Compound  Case  Theory  Remark  Result
amorphous ternary oxide containing gallium and zinc in a mole ratio of 1 to 5  Zn atom (bonded to 3 O; 1.90 Å from the defect) at an O vacancy (charge 0; the missing O was bonded to 4 Zn; nearest metals Zn at 1.4 Å, Zn at 1.9 Å, Zn at 1.9 Å, Ga at 3.3 Å and Zn at 3.5 Å)  r²SCAN  such values missed their lab check; a learned potential made the glass  ⁶⁷Zn NQCC (C_Q) 26.6 MHz; quadrupolar asymmetry parameter ηQ 0.14
gaseous V(O)H  name: hydridooxovanadium  B2GP-PLYP-D3(BJ)//ωB97X-D3(BJ)  not checked against measurements  adiabatic ionisation potential (AIP) 7.91 eV; E(neutral) − E(anion) with both at the neutral equilibrium geometry 1.05 eV; adiabatic electron affinity (AEA) 1.15 eV; vertical detachment energy (VDE) of the anion 1.21 eV
2H-MoSe2  Cl_i center, with the pure elements as reservoirs  rev-vdW-DF2 with HSE06 band edges  a lower state may be missing; not converged with the cell's size; not checked against measurements  defect formation energy E^f for a mid-gap Fermi level 1.71 eV; most stable charge state with the Fermi level at midgap -1 e
interstitial H near the Al2O3/GaN(0001) interface  5.1 Å into the GaN from interface 2, the N face, (000-1), of GaN against Al2O3, bonded to 1 N at charge +1, bonded to 3 Ga at charge -1  HSE06  one site in one model; this method missed its lab check  1H isotropic hyperfine interaction at the main spin-bearing atom, charge state 0 1178.1 MHz
an isolated pair of neutral B and Ti atoms  lowest electronic state found, relative to the separate atoms  scalar-relativistic PBE0  not checked against measurements  pair interaction energy at an interatomic distance of 0.35 Å 724.1 eV; pair interaction energy at an interatomic distance of 0.4 Å 519.1 eV; pair interaction energy at an interatomic distance of 0.45 Å 385.1 eV; pair interaction energy at an interatomic distance of 0.5 Å 292.6 eV; pair interaction energy at an interatomic distance of 0.6 Å 172.3 eV; pair interaction energy at an interatomic distance of 0.7 Å 99.20 eV
H adsorbed on free-standing single-layer SnO  -  rev-vdW-DF2  not checked against measurements  formation enthalpy of the neutral defect with respect to H2(g) 1.20 eV
Be-doped tetragonal (P42/nmc) ZrO2 with Be on 3.12% of cation sites and compensating vacancies on 1.56% of O sites  stress-free, one quasi-random Zr31BeO63 cell  HSE06  not checked against measurements; the tetragonal cell is distorted, and is tetragonal only on average  smallest pseudocubic lattice constant 5.078 Å; middle pseudocubic lattice parameter 5.092 Å; longest pseudocubic lattice parameter 5.198 Å
the gas-phase dissociative electron attachment e⁻ + Rh(MeCp) → Rh + MeCp⁻  -  PBE0-D3(BJ)//ωB97X-D3(BJ)  not checked against measurements; a ground state's spin is unsure; an atom's spin-orbit lowering may be too small  thermodynamic threshold energy at 0 K 1.43 eV
Nb(CH2)(CH3)2Cl2(ads) on NbSi2(10-12) with Si termination  -  rev-vdW-DF2  a bond is so stretched that an adsorbate may be little more than its pieces; some starts fell apart, so it may be short-lived  minimum adsorbate–surface Nb–Si distance 2.67 Å; shortest adsorbate-surface Nb-Nb bond length 3.18 Å; minimum adsorbate–surface C–Si distance 1.93 Å; minimum adsorbate–surface C–Nb distance 2.46 Å; minimum adsorbate–surface H–Nb distance 2.02 Å; minimum adsorbate–surface Cl–Nb distance 2.55 Å
TiN(111) with a full monolayer of O at the next-layer N lattice sites and 1/3 ML H bonded to O  reaction OH* + aniline → NHPh* + H2O, 0.93 nm² cell, gas at 10 Pa  transition-state theory on r2SCAN+rVV10  this method missed its lab check on sticking probabilities  Arrhenius activation energy referenced to the adsorbed state at 250 °C 3.34 eV; log10(A / s⁻¹) for the reaction from the adsorbed state at 250 °C 12.2; log k (base 10, k in s⁻¹) for the surface reaction from the adsorbed state at 250 °C -20.0; log10 of the rate constant of the reverse reaction in s⁻¹ at 250 °C -6.2; log10 of the reaction probability at 250 °C -29.4
bare Ru(0001) surface  reaction MoCl5 → MoCl4* + Cl* at a full inhibitor layer of acetic acid (bound by AcOH → C2H3O2* + ½ H2; 7.6 per nm²), 1.57 nm² cell  optB88-vdW//r2SCAN+rVV10  not checked against measurements; a product has no bond to the surface, and might desorb; the inhibitors move aside, over an unknown barrier  final-state energy with products adsorbed, relative to reactants at infinite separation -0.12 eV
Si(111) whose top-layer Si atoms each carry one H  etch step (*Si)SiH2F + HF(g) → *SiH + SiH2F2(g) (HF breaking the last Si-Si back bond), 1.15 nm² cell  rev-vdW-DF2//r2SCAN+rVV10  not checked against measurements  adsorption energy before reaction (negative if bound) -0.27 eV; reaction energy at infinite separation of both reactants and products -1.20 eV; energy of the adsorbed product state with respect to the separated reactants -1.30 eV; desorption energy of the gaseous reaction product 0.10 eV